Computed values

[DFT (r2SCAN)] Zr₂Ni₆Si (No. 12): unscreened free-carrier plasma energy ħω_p = 3.27 eV, lowest principal unscreened plasma frequency = 2.92 eV, lowest-energy plasmon = 16.29 eV, localised surface plasmon Q factor (−ε1/ε2) for 633 nm light = 0.26, fraction of incident sunlight absorbed by an opaque specimen = 38 %, daylight transmittance of a 10 nm film = 26 %
[DFT (r2SCAN)] WPd₂ (No. 71): incompressibility = 262 GPa
[DFT (r2SCAN)] Y2CuGa5 (I4mm): unscreened free-carrier plasma energy ħω_p = 3.90 eV, lowest principal unscreened plasma frequency = 3.83 eV, lowest-energy plasmon = 13.99 eV, localised surface plasmon Q factor (−ε1/ε2) for 633 nm light = 0.22, fraction of incident sunlight absorbed by an opaque specimen = 35 %, daylight transmittance of a 10 nm film = 13 %
[r2SCAN+rVV10] Tl3Ac2BiS6 (C2/m): energy separation ΔE to the next valence band = 0.60 eV
[r2SCAN+rVV10] BaYS2 (R-3m): imaginary part of the dielectric constant due to interband transitions at 3 eV = 0.31, imaginary part of the dielectric constant due to interband transitions at 5 eV = 3.6
[r2SCAN+rVV10] CsHgAl₂Cl₈ (No. 148): V/N = 28.6 Å³/atom
[DFT (r2SCAN)] BaPd₄Bi₂ (No. 140): E_f = -0.51 eV/atom
[r2SCAN+U] Ni₂HfSnO₆ (No. 146): calculated energy band gap = 3.57 eV
[DFT (r2SCAN)] ScFeIn₂ (No. 63): magnetic polarization J = 0.32 T, spin polarization at the Fermi level = -33 %
[DFT (r2SCAN)] Y2PdPt4Al3 (P-4m2): unscreened free-carrier plasma energy ħω_p = 4.14 eV, lowest principal unscreened plasma frequency = 3.20 eV, lowest-energy plasmon = 13.64 eV, localised surface plasmon Q factor (−ε1/ε2) for 633 nm light = 0.30, fraction of incident sunlight absorbed by an opaque specimen = 38 %, daylight transmittance of a 10 nm film = 32 %
[DFT (r2SCAN)] Zr4N3 (I4/mmm) (remark: metallic, and in good metals electrons carry most of the heat): electron thermal conductivity ke at 300 K (WF law) = 16 W/(m·K), B/G = 2.52, longitudinal speed of sound = 6.90 km/s, S-wave velocity VS = 3.52 km/s, mean sound speed = 3.94 km/s, Debye temperature TD = 488 K, lower limit of lattice thermal conductivity = 1.3 W/(m·K)
[DFT (r2SCAN)] YP₂O₇ (No. 205): V/N = 17.2 Å³/atom
[r2SCAN+U] Sr₂YMn₂AlO₇ (No. 46): energy separation to the next valence band of the same spin = 0.00 eV
[DFT (r2SCAN)] scandium hydroxide (No. 148): B/G = 1.49, longitudinal speed of sound = 7.45 km/s, S-wave velocity VS = 4.43 km/s, mean sound speed = 4.91 km/s, Debye temperature TD = 711 K, lower limit of lattice thermal conductivity = 2.2 W/(m·K)
[DFT (r2SCAN)] Mn₂Pd₅Zn (No. 55): plasma energy = 4.63 eV, Fermi-surface rms average of vF = 7.16 ×10⁵ m/s, ρ·λ = 17.3 ×10⁻¹⁶ Ω m², plasma frequency along the direction where it is lowest = 4.29 eV, max. plasma freq. = 4.89 eV, resistivity scaling figure of merit ρλ for the best axis = 15.5 ×10⁻¹⁶ Ω m²
[DFT (r2SCAN)] Y₂ZrIn (No. 123): NN Y–In separation = 3.35 Å, NN Y–Zr separation = 3.35 Å
[DFT (r2SCAN)] HfTi₅ (No. 71): logarithmic volume derivative of the magnetic moment = 3.91, K = 104 GPa
[r2SCAN+U] RbK₂CrO₄ (No. 42): max. atomic-sphere spin moment ms = 0.77 μB
[r2SCAN+rVV10] NbVSe₅ (No. 11): E_f = -0.83 eV/atom
[r2SCAN+rVV10] NaMg2AlTe4 (Pmn21): V/N = 33.8 Å³/atom
[DFT (r2SCAN)] Mg₁₀ZnIn₆ (No. 162): zinc 3d density of states at the Fermi energy per eV per zinc atom = 0.005, indium 5s density of states at the Fermi energy per eV per indium atom = 0.091, indium 5p density of states at the Fermi energy per eV per indium atom = 0.68
[r2SCAN+rVV10] cesium dodecachlorododecaborate (No. 202): cesium 5p occupation number per atom = 6.0, VBM-referenced center of mass of the occupied Cs 5p partial DOS = -6.56 eV, boron 2p occupation number per atom = 2.3, chlorine 3p occupation number per atom = 5.3, VBM-referenced center of mass of the occupied Cl 3p partial DOS = -2.30 eV
[r2SCAN + SOC] Cs₄H₂S (No. 122): hole-band spin splitting = 0.00 meV, conduction band spin-splitting energy = 0.00 meV
[r2SCAN+rVV10] C₁₀H₁₀Cl₂N₂O₈ (No. 14): E_f = -0.13 eV/atom
[r2SCAN+rVV10] NaGdBr₄ (No. 2): paramagnetic Curie temperature θp = 0.37 K
[r2SCAN+rVV10] KNaTeCl₆ (No. 149): VBM-referenced center of mass of the occupied Cl 3p partial DOS = -1.77 eV
[r2SCAN+rVV10] PbGdCuSe₃ (No. 63): EFG tensor eigenvalue Vzz for Cu = 1.08 ×10²¹ V/m², η of the EFG at Cu = 0.65, magnitude of e²qQ/h at the Cu site = 5.73 MHz, Cu NQR frequency ν_NQR (highest line) = 3.06 MHz
[r2SCAN+rVV10 shifted to the HSE06 gap] Rb2SbBrCl6 (P-1): principal refractive index at 589 nm (42° from a) = 1.95, principal refractive index at 589 nm (48° from a) = 1.62, index of refraction at 589 nm along a principal axis tilted 38° from b = 1.79
[r2SCAN+rVV10] Pd(NO₃)₂·2H₂O (No. 14): EFG tensor eigenvalue Vzz for N = 1.49 ×10²¹ V/m², η of the EFG at N = 0.52, magnitude of e²qQ/h at the N site = 0.736 MHz, N NQR frequency ν_NQR (highest line) = 0.647 MHz
[DFT (r2SCAN)] Ra₂Pb₃O₈ (No. 12): mean atoms-in-molecules (AIM) basin volume for Ra = 31.1 Å^3, mean atoms-in-molecules (AIM) basin volume for Pb = 14.7 Å^3, mean atoms-in-molecules (AIM) basin volume for O = 16.7 Å^3
[DFT (r2SCAN)] Ti3CuN (Cmcm): G-modulus = 94.7 GPa, E = 241 GPa, negative ratio of transverse to axial strain = 0.27, density = 5.63 g cm⁻³, K = 174 GPa, universal anisotropy index A^U = 0.11
[r2SCAN+rVV10] Rb₂ThBr₄Cl₂ (No. 12): EFG tensor eigenvalue Vzz for Rb = -2.03 ×10²¹ V/m², η of the EFG at Rb = 0.15, magnitude of e²qQ/h at the Rb site = 6.56 MHz, Rb NQR frequency ν_NQR (highest line) = 3.29 MHz, EFG tensor eigenvalue Vzz for Th = -14.7 ×10²¹ V/m², η of the EFG at Th = 0.37